{"formula": "(100) HfCoSi surface", "sg": "P4/nmm", "case": "9.2 Å film", "xc": "GGA-PBEsol", "E_vac − EF [eV]": 4.09}
{"formula": "V2WRh", "sg": "P4/mmm", "case": "(110) surface, 4.3 Å film", "xc": "vdW-DF2", "E_vac − EF [eV]": 4.76}
{"formula": "InSbTe2", "sg": "P21/m", "case": "sheet, 2 layers", "xc": "BEEF-vdW", "E_vac − EF [eV]": 4.20}
{"formula": "Cr₃Pd₂", "case": "(110)-oriented film, about 8 Å thick", "xc": "vdW-DF-C09", "E_vac − EF [eV]": 4.74}
{"formula": "(100) TaNbIn surface", "sg": "I4mm", "case": "3.5 Å film", "xc": "N12", "E_vac − EF [eV]": 3.32}
{"formula": "Ir2Al8Ge", "sg": "C2/m", "case": "(010) surface, 7.1 Å film", "xc": "r²SCAN", "E_vac − EF [eV]": 4.33}
{"formula": "(10-10) C14 TiZn₂ surface", "case": "8.6 Å film", "xc": "GGA-PBEsol", "E_vac − EF [eV]": 4.09}
{"formula": "(110) Nb₄W₃Mo₄ surface", "sg": "C2/m", "case": "4.4 Å film", "xc": "HSE", "E_vac − EF [eV]": 4.23}
{"formula": "(10-10) Ti₆Ga₂As surface", "sg": "P-62m", "case": "12.1 Å film", "xc": "GGA-PBEsol", "E_vac − EF [eV]": 4.11}
{"formula": "Cu5GaAl2", "sg": "I4/mmm", "case": "(100) surface, 4.2 Å film", "xc": "HSE", "E_vac − EF [eV]": 4.70}
{"formula": "AsSeCl", "case": "neutral As-site vacancy in a sheet, 36-atom cell", "xc": "GGA-PBEsol", "remark": "doubtful", "E_vac − EF [eV]": 5.63}
{"formula": "(001) GdRu₂B₂ surface", "sg": "Fddd", "case": "9.7 Å film", "xc": "GGA-PBEsol", "E_vac − EF [eV]": 3.60}
{"formula": "PdNb₂S₆", "sg": "C2/m", "case": "two-dimensional (2D) nanosheet, 2 layers", "xc": "rev-vdW-DF2", "E_vac − EF [eV]": 5.82}
{"formula": "(100) Pt₇Ga₂Sn surface", "sg": "I4/mmm", "case": "8.1 Å film", "xc": "mBEEF", "E_vac − EF [eV]": 5.12}
{"formula": "TaNbAgS₄", "case": "neutral Nb-site vacancy in a sheet, 28-atom cell", "xc": "r2SCAN+SOC", "remark": "doubtful", "E_vac − EF [eV]": 6.17}
{"formula": "La2Rh2Bi", "sg": "P4/mbm", "case": "(100) surface, 11.5 Å film", "xc": "GGA-PBEsol", "E_vac − EF [eV]": 2.81}